crystal  space group  system  theory  surface energy of the most stable (010) termination in the Sn-rich limit [J m⁻²]  work function of the most stable (010) termination in the Sn-rich limit [eV]
La2Sn5  Cmmm  face: (0 1 0), rich: Sn  r²SCAN+rVV10  0.73  4.45